Calculated properties

compound & space group & case & functional & remark & conduction-band effective mass [m_0] & experiment \\
\hline
KBiHf2S6 & P4/mmm, tetragonal & - & PBE & doubtful: the gap is so narrow that the bands may be inverted & 0.30 & - \\
Na2TaNbO6 & R3, rhombohedral & - & AM05 & - & 0.72 & - \\
WMoS2Se2 & Pm, monoclinic & -1.5% biaxial strain parallel to (001) & LDA & doubtful & 0.52 & - \\
ordered In1.5Al0.5O3 & R3, rhombohedral & - & LDA & - & 0.21 & - \\
ordered NaBr0.75Cl0.25 & Pm-3m, cubic & - & LDA & - & 0.32 & - \\
SnSi5C6 & R3, rhombohedral & under biaxial strain of +1.6% in the (0001) plane, other dimensions fixed & GFN1-xTB (tight binding) & - & 0.63 & - \\
HfSi2O6 & C222 & - & r2SCAN & - & 0.56 & - \\
high quartz (silicon dioxide) & - & -0.8% biaxial strain parallel to (11-20) & PBE & - & 0.52 & SiO2 (amorphous): electron mass 0.5 m_e (film, tunnelling effective mass, thermally grown thin oxide, Fowler-Nordheim tunnelling) \\
Ba2LaAg5S6 & C2/m & -1.2% biaxial strain in the (001) plane & PBEsol & - & 0.54 & - \\
Ba2HfPbO6 & P4/mmm, tetragonal & -2.4% uniaxial strain parallel to [001] & PBE & - & 0.19 & - \\
LiPS3 & C2/m & - & PBE & - & 1.65 & - \\
MgCdS2O8 & Amm2, orthorhombic & - & PBEsol+D3(BJ) & - & 0.44 & - \\